{"formula": "Pb5Bi3", "sg": "I4/mcm, #140", "xc": "HSE06 with spin-orbit coupling", "narrowing of HSE06's band gap by spin-orbit coupling [eV]": 0.00}
{"formula": "HfNbC2", "sg": "R-3m, #166", "xc": "DFT-r2SCAN", "density [g/cm³]": 10.38, "energy above competing phases [meV/atom]": -6, "cohesive energy [eV/atom]": 7.89, "states at Fermi level [per eV per atom]": 0.31}
{"formula": "BeSiSb2", "sg": "I-42d, #122", "xc": "r²SCAN+rVV10", "bulk modulus [GPa]": 64}
{"formula": "TaTe2", "sg": "P63/mmc, #194", "xc": "DFT (LDA)", "magnetic moment [μB per atom]": 0.00}